U3O8 [P-62m]; PBEsol+SOC; largest spin moment on one atom: 0.527 μB; largest orbital moment on one atom, in size: 0.850 μB
NbSn4S6Se4 [P3m1], sheared by +1.2% between the [11-20] and [1-100] axes; HSE06+D3(BJ); density of states within about 0.4 eV of the Fermi level: 0.122 states/eV per atom; energy relative to the unstrained cell: 0.515 meV/atom; shear stress: 0.632 GPa